Task: estimate the an index that was given by hand result for Zr<sub>2</sub>B in R-3m (gap: HSE06) (remark: with an index that was given by hand).
Answer: mask's best-focus shift between two pitches 12.4 nm, thickness for OD 3 at 193 nm 55 nm, dense-line contrast of the mask 93.3 %, index of refraction of the film at 193 nm 1.12 and extinction coefficient κ of the film at a wavelength of 193 nm 2.03

Q: What does r²SCAN give for MgPtSn2 in Cmcm?
A: The net magnetization is 0.00 μB per atom.

Task: estimate the r²SCAN result for AgIn<sub>3</sub>As<sub>2</sub>S<sub>2</sub> in P-4m2.
Answer: r2SCAN electronic dielectric constant 10.41

Q: What does r²SCAN give for Sc<sub>8</sub>ZrN<sub>6</sub> in R-3?
A: The formation energy from the elements is -1.73 eV/atom.

Task: estimate the r2SCAN0 result for MgGaF<sub>5</sub> in C2/c.
Answer: V/N 11.7 Å3/atom

Task: estimate the r2SCAN, from the optical spectrum result for FeCoB in Fmmm.
Answer: free-carrier plasma energy 4.56 eV

Task: estimate the Boltzmann equation in r2SCAN+U result for In<sub>3</sub>VO<sub>6</sub> in R3 (temperature: 300).
Answer: mean phonon Γ/ω at 300 K (r2SCAN+U BTE) 2.50 % and proportion of κ<sub>lat</sub> due to intermode phonon tunnelling at 300 K (Boltzmann transport, r²SCAN+U) 5.00 %

Task: estimate the HSE06+D3 result for ilmenite-type TlSbO<sub>3</sub>.
Answer: net magnetization 0.00 μB per atom

Task: estimate the r²SCAN result for Rh<sub>4</sub>Zn<sub>3</sub>Sb(1 1 0) in Im-3m.
Answer: surface energy per unit area 1.57 J/m^2

Task: estimate the r²SCAN result for MgHgZn<sub>2</sub>O<sub>4</sub>(1 0 2) in I-42m.
Answer: E<sub>vac</sub> − E<sub>VBM</sub> 5.90 eV

Task: estimate the r²SCAN result for Mg<sub>3</sub>Nb<sub>2</sub>O<sub>8</sub> in I4<sub>1</sub>/a.
Answer: net magnetization 0.00 μB per atom

Q: What does r2SCAN+rVV10 give for CdAlBiTe in R3m?
A: The shear modulus G is 19 GPa and the Young's modulus is 51 GPa.

Task: estimate the Meep, on r2SCAN result for Sc<sub>6</sub>Ir<sub>2</sub>O in P2<sub>1</sub>/c.
Answer: dense-line contrast of the mask 94.1 % and mask's best-focus shift between two pitches 9.5 nm

Task: estimate the r2SCAN+U+rVV10 result for Li<sub>3</sub>As in P6<sub>3</sub>/mmc.
Answer: net magnetization 0.00 μB per atom

Q: What does r2SCAN+rVV10 give for the (100) surface of Sb2Te2S in Pnma?
A: The surface energy per unit area is 0.23 J/m^2.

Task: estimate the r2SCAN+rVV10 result for Ta<sub>3</sub>Mo<sub>3</sub>N<sub>4</sub> in P4mm.
Answer: shear modulus G 185 GPa and Young's modulus 469 GPa